[PBE+D3(BJ)] SbB5P6 (Amm2): density = 3.083 g/cm³, mean distance to the nearest neighbour = 1.904 Å, lattice constant a = 6.520 Å, lattice constant b = 3.292 Å, lattice constant c = 18.15 Å, mean distance from the Sb site to its 3 nearest neighbours = 2.351 Å